First-principles data

| crystal | space group | system | theory | remark | result |
|---|---|---|---|---|---|
| cubic GaP | - | V$_{P}$–H$_{i}$, charge 0, atom: P with 4 Ga at 2.37 to 2.41 Å, 3.7 Å from the defect | PBEsol ΔSCF on r2SCAN geometries | such values missed their lab check, which had only other elements; one k-point can split like atoms by about 0.3 eV | change in phosphorus 2p binding energy from its perfect-crystal value 0.09 eV |
| zinc-blende InP | - | Be$_{In}$–P$_{In}$, charge -1, atom: P with 4 P at 2.29 to 2.85 Å, part of the defect | HSE06 ΔSCF on r2SCAN geometries | such values missed their lab check, which had only other elements; one k-point can split like atoms by about 0.3 eV | change in phosphorus 2p binding energy from its perfect-crystal value 1.36 eV |
| zinc-blende CdTe | F$\bar{4}$3m, No. 216 | In$_{Cd}$–P$_{Te}$, charge 0, atom: P with 1 In at 2.51 Å and 3 Cd at 2.55 Å, part of the defect | r2SCAN ΔSCF | such values missed their lab check, which had only other elements | P 2p binding energy minus that of phosphorus substituting for tellurium in charge state -1 0.65 eV; initial-state contribution to the P 2p core-level shift relative to substitutional P on the Te site in charge state -1 0.67 eV; final-state contribution to the P 2p core-level shift relative to P on the Te site in charge state -1 -0.02 eV |
| zircon-type HfSiO$_4$ | - | P$_{Si}$–H$_{i}$, charge -2, atom: P with 3 O at 1.57 to 1.60 Å and 1 Si at 2.30 Å, part of the defect | PBEsol ΔSCF on r2SCAN geometries | such values missed their lab check, which had only other elements | P 2p binding energy minus that of phosphorus substituting for silicon in charge state +1 -2.85 eV |
| beta-Si$_3$N$_4$ | - | Hf$_{Si}$–P$_{Si}$, charge -3, atom: P with 2 N at 1.83 to 1.84 Å, part of the defect | r2SCAN ΔSCF | such values missed their lab check, which had only other elements | P 2p binding energy minus that of phosphorus substituting for silicon in charge state +1 -6.22 eV; initial-state contribution to the P 2p core-level shift relative to substitutional P on the Si site in charge state +1 -5.81 eV; final-state contribution to the P 2p core-level shift relative to P on the Si site in charge state +1 -0.41 eV |